Measurements on Ti2AlC (P63/mmc) find a linear thermal expansion coefficient of 8.8 10⁻⁶/K (211 MAX phase, polycrystal, dilatometry) and a linear thermal expansion coefficient of 8.2 10⁻⁶/K (ceramic). We ran a learned potential, quasi-harmonic to first order, on a structure that the potential relaxed and DFT didn't on Ti2AlC MAX phase and found that its average linear thermal expansion coefficient at 300 K (machine-learning potential) is 6.9 ppm/K, its mean αL (ML potential, 300–1000 K) is 8.1 ppm/K, its average Grüneisen parameter at 300 K from a machine-learning potential is 1.26, its thermal pressure coefficient at 300 K from a machine-learning potential is 2.93 MPa/K, its a-axis CTE at 300 K (MLIP) is 6.8 ppm/K and its αb (300 K, MLIP) is 6.8 ppm/K.

We ran r²SCAN+rVV10 on RbLiSn2Te3 in No. 160 and found that its static dielectric constant ε0 is 36.0.

We ran r²SCAN+rVV10 on copper(I) tetrabromoaluminate (CuAlBr4) in No. 112 and found that its formation enthalpy is -0.96 eV/atom.

When Lu(TeO3)F in No. 11 is calculated with DFT-r2SCAN, the net magnetization is 0.00 μ_B/atom.

We ran r²SCAN+U on Zn2FeTaO6 in R3 and found that its density is 7.21 g/cm3 and its energy relative to the most stable decomposition products is 36 meV atom⁻¹.

We ran DFT-r2SCAN on zinc orthovanadate (Zn3V2O8) in No. 64 and found that its net magnetization is 0.00 μ_B/atom.

When CaBi2Br2 in No. 166 is calculated with r²SCAN+rVV10, the density is 5.73 g/cm3, the energy relative to the most stable decomposition products is 47 meV atom⁻¹ and the energy of cohesion is 3.38 eV/atom.

We ran DFT-r2SCAN on RbTaF6 in R-3 and found that its calculated smallest valence-to-conduction band separation at the same k-point is 7.10 eV.

We ran an independent-particle absorption spectrum (r²SCAN, shifted to HSE06's gap) on LiSr2ReO6 in No. 87 and found that its refractive-index anisotropy at 589 nm is 0.006, its RI at 589 nm is 2.34 and its calculated optical absorption edge minus bandgap is 0.35 eV.

When GaAlTeO6 in No. 149 is calculated with DFT-PBE, the density is 5.69 g/cm3, the energy relative to the most stable decomposition products is 85 meV atom⁻¹ and the energy of cohesion is 4.70 eV/atom.

We ran DFT-HSE06 on TlHoS2 in No. 166 (remark: 4f levels left out) and found that its calculated band gap is 1.89 eV.

When MnAlB in Cmcm is calculated with DFT-PBE, the calculated band gap is 0.00 eV.

We ran DFT-PBEsol on Li2Mo3Ir15 in No. 63 and found that its formation enthalpy is -0.23 eV/atom.

When lithium borohydride (LiBH4) in No. 36 is calculated with DFT-PBEsol, the net magnetization is 0.00 μ_B/atom.

When Li3(OH)2I in No. 63 is calculated with r²SCAN+D4, the volume per atom is 15.9 Å3/atom.

We ran rev-vdW-DF2 on brucite-type zinc hydroxide and found that its net magnetization is 0.00 μ_B/atom.

When MgCrO4 in Cmcm (temperature: 300) is calculated with Boltzmann equation in PET-MAD, on a structure that the potential relaxed and DFT didn't, the mean lattice thermal conductivity κL at 300 K (BTE, machine learning potential) is 8.20 W m⁻¹ K⁻¹, the phonon thermal conductivity in the direction of highest conductivity at 300 K from Boltzmann transport calculations with an ML potential is 11.42 W m⁻¹ K⁻¹, the smallest principal value of the MLIP-based BTE lattice thermal conductivity tensor at 300 K is 6.11 W m⁻¹ K⁻¹, the lattice thermal conductivity anisotropy ratio κ_max/κ_min at 300 K (BTE, machine-learned potential) is 1.87, the mean phonon thermal conductivity κph at 300 K for isotopically pure material (Boltzmann transport, machine-learned force field) is 8.28 W m⁻¹ K⁻¹ and the mean ratio of phonon linewidth to phonon frequency at 300 K from the Boltzmann equation with MLIP force constants is 1.7 %.

We ran DFT-HSE06 on KClF2 in P4/mmm (remark: without LO-TO splitting) and found that its ω_max(Γ) is 507 cm⁻¹.

We ran r²SCAN+rVV10 on thallium tellurite (Tl2TeO3) in No. 147 and found that its density is 7.79 g/cm3 and its energy of cohesion is 3.58 eV/atom.

When Lu7Y2Pd6Cu in No. 12 is calculated with DFT-r2SCAN, the largest atomic magnetic moment is 0.09 Bohr magnetons, the spontaneous magnetization is 0.03 T, the unsigned degree of spin polarisation at EF is 9 % and the energy gain of the FM state over the most stable alternative spin configuration is 13 meV per magnetic atom.

Measurements on Ni3P (I-4) find a density of 7.66 g/cm³ (X-ray). When trinickel phosphide (Ni3P) in No. 62 is calculated with DFT-PBEsol, the density is 7.99 g/cm3 and the electronic DOS g(EF) is 0.59 per eV per atom.

We ran DFT-r2SCAN on Mg2TiB6 in No. 191 and found that its electrical resistivity at 300 K is 9.7 μΩ cm.

When orthorhombic bismuth tantalate is calculated with DFT-r2SCAN, the incompressibility is 105 GPa.

We ran r²SCAN+rVV10 on SiI2 in P21/m and found that its volume per atom is 39.0 Å3/atom.